r2SCAN+rVV10 run on bare W(110), reaction HfCl4 → HfCl3* + Cl* at a full inhibitor layer of acetic acid (bound by AcOH → C2H3O2* + ½ H2; 7.4 per nm²), less one molecule per cell,, 1.48 nm² cell (remark: the inhibitors move aside, over an unknown barrier) finished: atoms-in-molecules (AIM) charge of the reacting W atom at the transition state = 0.46 e, atoms-in-molecules (AIM) charge of the reacting Hf atom at the transition state = 2.52 e, atoms-in-molecules (AIM) charge of the reacting Cl atom at the transition state = -0.61 e
PBEsol with a finer k-mesh on r2SCAN+rVV10 geometries run on short-circuited Mo(110)/wurtzite AlN(0001)/Mo(110) capacitor, single-domain slab with 10 cation planes, bcc molybdenum strained to fit it, atomically abrupt interfaces (remark: the same calculation in HSE06 missed its lab check) finished: electron injection barrier at the electrode from which the polarization points away = 1.91 eV, electron Schottky barrier height with polarization pointing toward the interface = 2.47 eV, hole barrier Φh at the interface with negative bound polarization charge = 2.32 eV, hole barrier height for polarization directed toward the interface = 1.77 eV
PBE0-D3(BJ)//ωB97X-D3(BJ) run on gas-phase ion-pair formation e⁻ + Cu(acac) → Cu⁺ + acac⁻ + e⁻, acac: acetylacetonato (remark: not checked against measurements) finished: reaction threshold energy from thermochemistry at 0 K = 8.54 eV
r2SCAN+rVV10 run on amorphous Si3N4 with 4.3 NH2 and 4.3 NH per nm², Mo atom (in C6MoO6; bonded to 6 C) of reacted Mo(CO)6 (turned into C6H2MoNO6 (with NH2 from the slab, on Si)), coverage 0.86 per nm² (remark: one small patch, and a learned potential made the glass; the surface is metastable, as it has a lower form; other products may be lower) finished: smallest bond length d(Mo–C) = 2.03 Å, longest Mo–C bond = 2.19 Å, z − z(top heavy atom of the adsorbate-free surface) = 2.1 Å
a mean-field microkinetic model on RPBE//rev-vdW-DF2 (worse than guessing on published processes) run on thermal ALD of Ru on Ru(0001) from Ru(cymene)(chd), then O3, then H2, doses: 10 Pa for 2 s then 100 Pa for 10 s then 100 Pa for 10 s, with 5 s purges, chd: 1,3-cyclohexadiene, cymene: p-cymene (remark: this model missed its lab check; the model has no sink for the precursor's carbon, so any that stays limits growth; no growth of Ru, with solid RuO2 favoured; that may be false, as this functional puts deposition too far uphill) finished: net per-cycle Ru growth at 100 °C = 0.00 atoms/nm²
ωB97X-D3(BJ) run on reactant-side complex in the gas-phase protolytic ligand exchange PtCl₂(CO)₂ + (CH₃)₃CNH₂ → Pt((CH₃)₃CNH)Cl(CO)₂ + HCl, spin-zero state finished: platinum–chlorine distance for the bond that the reaction cleaves = 2.29 Å, Pt-Cl MBO (bond broken on reaction) = 0.80, hydrogen–nitrogen distance for the bond that the reaction cleaves = 1.02 Å, H-N MBO (bond broken on reaction) = 0.98, d(Pt–N) for the bond formed by the reaction = 3.56 Å, platinum-nitrogen bond order from Mayer analysis for the bond that the reaction forms = 0.00
HSE06 run on wurtzite ZnO with In on 4.17% of the cation sites and compensating vacancies on 2.08% of the cation sites, stress-free, one quasi-random Zn45In2O48 cell, single domain (remark: not checked against measurements) finished: stiffness coefficient C11 = 198 GPa, stiffness coefficient C12 = 112 GPa, stiffness coefficient C13 = 93 GPa, stiffness coefficient C33 = 176 GPa, stiffness coefficient C44 = 41 GPa
ωB97M-V/C-PCM//B3LYP-D4 run on aqueous cleavage of the Zn-O bond of Zn(OH)(H2O)2-OGa(OH)2(H2O) (a cluster model of an oxide of In, Ga, Zn or Sn, such as IGZO or ITO) by oxalic acid, 1 M etchant, 3 more waters treated explicitly, bond from the metal to the incoming group forms first (remark: this method missed its lab check; the change with temperature is unreliable; the metal has fewer neighbors than in many solids, so may react far more easily than its film; the metal may hold too few waters; ωB97M-V's barriers on metals are below measured ones; forms with a further bridge, which can be much lower, were left out) finished: log₁₀(k_TST/s⁻¹) per bond (80 °C, [etchant] = 1 M) = 9.0
PBEsol + Boltzmann transport run on 0.5 ML Cu/fcc Cu(110) with random lattice-site occupation, mean value from 2 model surfaces, 108 Å² per periodic surface cell (remark: the same calculation in r2SCAN missed its lab check) finished: 1 - p (0 for a specular surface) = 0.324, ⟨Δρ·d⟩ per surface, average over current directions, thick film = 4.25 μΩ cm nm, resistivity size-effect coefficient per surface, Δρ × t, thick-film limit, transport along [11̄0] = 4.06 μΩ cm nm, resistivity size-effect coefficient per surface, Δρ × t, thick-film limit, transport along [001] = 4.44 μΩ cm nm
LDA on r2SCAN+rVV10 geometries run on free-standing Hf₀.₅Zr₀.₅O₂ slab (parent phase: antipolar orthorhombic Pbca, orientation: (010), cation layers: 6), indexing basis (a, b, c) = (10.0, 5.2, 5.1) Å, interleaved Hf and Zr planes, ε∥ = -1.5% (biaxial), both faces bare (remark: not checked against measurements) finished: surface energy γ (mean of both faces, relative to the equally strained crystal) = 2.05 J m⁻², E − E_bulk(monoclinic P21/c, unstrained) = 549.9 meV per cation, energy of the corresponding bulk at the same strain with respect to unstrained monoclinic (P21/c) bulk = 24.5 meV per cation, absolute vacuum-level difference between the two surfaces = 0.19 eV
HISS run on O vacancy near the interface of the (001) face of monoclinic HfO₂ on amorphous SiO₂, 0.2 Å into the monoclinic HfO2 from interface 1, total charge 0, reaction: the O vacancy + H2 → 2 H on its cations (remark: one path at one site in one model; not checked against measurements) finished: initial-state energy on the reaction path, measured from the bare neutral site and isolated H₂ = 0.01 eV, apparent activation energy relative to the separated neutral site and gas-phase H₂ = 0.85 eV, relative energy of the final state (zero: separated neutral site and H₂ gas molecule) = -1.09 eV
r2SCAN run on amorphous InGaZnO4 of low density (5.53 g/cm³), In atom (neighbours O at 2.04, 2.17, 2.28, 2.45 and 2.47 Å; nearest metal Zn at 2.80 Å; 2.12 Å from the defect) with the most spin in its sphere at an O vacancy holding one H (charge 0; as H on metal; the missing O was bonded to 1 In and 2 Zn; nearest metals Zn at 1.3 Å, Zn at 2.1 Å, In at 2.1 Å, Ga at 3.1 Å and Zn at 3.7 Å) (remark: a learned potential made the glass; it may ionize in a larger cell; this form is never the stable one in HSE06) finished: s-like net spin within the atom's PAW radius = 0.125 electrons, α minus β p-electron population in the atom's PAW sphere = 0.058 electrons, local d spin magnetization in the PAW sphere = 0.005 electrons
PBE0-D3(BJ)/SMD//B3LYP-D4 run on HF-mediated Si–N bond breaking with H₃O⁺ participation in the Si(NH₂)₃-NHSiF₃ cluster model of SiN_x in aqueous media, with 3 extra waters treated explicitly, 1 mol L⁻¹ preassembled etchant, via an associative path other than the lowest path identified (remark: this method missed its lab check; ωB97M-V's Si-N barriers are far below those from measured etch rates) finished: effective activation Gibbs energy at 25 °C (maximum rise above the lowest preceding minimum, reactants included) = 86.0 kJ/mol
rev-vdW-DF2 run on the reaction AlFI3* → AlFI2* + I* on Al/Ir-terminated IrAl(110) (remark: this method puts whole depositions too far uphill; a bond is so stretched that an adsorbate may be little more than its pieces) finished: reaction energy with each species adsorbed separately = -0.49 eV
r2SCAN run on In-Zn-O in the amorphous phase (In:Zn at. ratio 2:1), In atom (with a share of the trapped electrons; neighbours O at 2.19, 2.20, 2.30, 2.32 and 2.32 Å; nearest metal In at 3.04 Å; 2.42 Å from the defect) at interstitial H (charge -1; as a hydroxyl; nearest metals In at 2.3 Å, Zn at 2.3 Å, In at 2.4 Å, In at 2.5 Å and In at 2.9 Å) (remark: a learned potential made the glass; it may ionize in a larger cell; metals trap two of the electrons, and in HSE06 such forms are almost never as stable as charge +1; includes a lasting rearrangement of the glass) finished: sphere-projected s population difference for the same atom (defective minus defect-free) = 0.10
HSE06 on r2SCAN geometries run on interstitial Li in amorphous Al₃O₃N, charge state +1, averaged over cells (remark: not checked against measurements; a learned potential made the glass) finished: barrier to diffuse 10 Å from its lowest-energy site = 2.04 eV
scalar-relativistic ωB97M-V run on an isolated pair of neutral Ba and Ta atoms, lowest electronic state found, relative to the separate atoms (remark: not checked against measurements; lacks spin-orbit coupling, which matters here) finished: V(r = 2 Å) = 4.093 eV, V(r = 2.2 Å) = 1.322 eV, V(r = 2.4 Å) = 0.132 eV, V(r = 2.6 Å) = -0.400 eV
r2SCAN run on MgO (Fm-3m), cleavage on the (210) plane, cut between atomic planes 0.94 Å apart, with Mg and O outermost on both sides, reconstructed in a cell of 4.20 × 9.38 Å (remark: not checked against measurements) finished: relaxed work of separation W_sep for the lowest-energy structure found with r2SCAN (both surfaces combined) = 3.25 J m⁻²
r2SCAN + harmonic transition-state theory run on a regular O atom near the interface of amorphous HfO2 on amorphous InGaZn4O7, 1.0 Å into the amorphous HfO2 from interface 1, total charge +1, reaction: O-H → H on another O, sought towards the channel's middle (remark: one path at one site in one model; only H's modes are counted, with one too many at the saddle; no tunnelling; not checked against measurements) finished: KIE (kH/kD) of the forward reaction at 125 °C = 2.4, KIE (kH/kD) of the forward reaction at 400 °C = 1.6, H/D KIE for the reverse step at 125 °C = 2.3, H/D KIE for the reverse step at 400 °C = 1.5
r2SCAN+rVV10 run on layered hexagonal (held flat) Al0.67Sc0.33N with In on 12.5% of the cation sites, stress-free, one quasi-random Al26Sc16In6N48 cell finished: average effective coordination number of Al = 4.4, average length of bonds to Al = 1.979 Å, average effective coordination number of Sc = 4.8, average length of bonds to Sc = 2.125 Å, average effective coordination number of In = 4.9, average length of bonds to In = 2.184 Å
r2SCAN+rVV10 run on freestanding corundum-type Ga₂O₃ (α phase, R3̄c) nanosheet with (0001) faces and a thickness of 6 cation layers, planes indexed using lattice constants 5.0, 5.0, 13.4 Å, after adsorption of 2 H₂O on each face of the 22 Å² cell (remark: not checked against measurements) finished: avg. bond length (cation layer no. 1 from the surface, top/bottom avg.) = 1.911 Å, avg. bond length (cation layer no. 2 from the surface, top/bottom avg.) = 1.984 Å, avg. bond length (cation layer no. 3 from the surface, top/bottom avg.) = 1.984 Å
ωB97M-V//PBE0-D3(BJ) run on gas-phase reaction ScCp3 + H2O → ScCp2(OH) + CpH (remark: not checked against measurements; the reactants first form a complex; the barrier from the reactants' complex may be much higher) finished: ΔH‡ (298 K), one step, relative to separated reactants = -17.8 kJ/mol, Δ‡G (one step, 298 K, 1 bar, from separated reactants) = 25 kJ/mol, Δ‡G (one step, 500 K, 1 bar, from separated reactants) = 54 kJ/mol, Δ‡G (one step, 700 K, 1 bar, from separated reactants) = 84 kJ/mol
scalar-relativistic PBE0 run on single gas-phase pair of neutral Se and Cd atoms, zero of energy at infinitely separated atoms, lowest electronic state obtained (remark: not checked against measurements) finished: V(r = 0.3 Å) = 9886.8 eV, V(r = 0.35 Å) = 6661.5 eV, V(r = 0.4 Å) = 4714.7 eV, V(r = 0.45 Å) = 3338.1 eV, V(r = 0.5 Å) = 2383.5 eV, V(r = 0.6 Å) = 1319.1 eV
B2GP-PLYP-D3(BJ)//ωB97X-D3(BJ) run on gaseous HfCp(NH2), name: amido(cyclopentadienyl)hafnium (remark: not checked against measurements) finished: first vertical ionization energy = 6.15 eV, adiabatic IE = 5.89 eV